r2SCAN meta-GGA run on hexagonal Re [P6₃/mmc], freestanding 1.91-nm-thick (10-10)-oriented thin film, conduction along [0001] at 300 K, 16 layers of atoms, each face ending in Re and cut 0.80 Å above the layer beneath (remark: not checked against measurements) finished: ballistic conductance per unit width for a Fermi level shift of -0.2 eV = 28.3 G₀/nm, ballistic conductance per unit width for a Fermi level shift of -0.1 eV = 27.7 G₀/nm, ballistic conductance per unit width for a Fermi level shift of +0.1 eV = 25.2 G₀/nm, ballistic conductance per unit width for a Fermi level shift of +0.2 eV = 24.9 G₀/nm
PBEsol + non-self-consistent spin-orbit coupling on rescaled r²SCAN geometries run on tetragonal Ru₂Al₃ [I4/mmm], freestanding 1.26-nm-thick (101)-oriented thin film, 21-layer slab, Al-terminated on both sides, outermost Al–Al interlayer spacing 0.58 Å before relaxation, transport along [010] at 300 K (remark: not checked against measurements) finished: ballistic conductance per unit width for a Fermi level shift of -0.2 eV = 8.47 G₀/nm, ballistic conductance per unit width for a Fermi level shift of -0.1 eV = 9.82 G₀/nm, ballistic conductance per unit width for a Fermi level shift of +0.1 eV = 7.73 G₀/nm, ballistic conductance per unit width for a Fermi level shift of +0.2 eV = 6.66 G₀/nm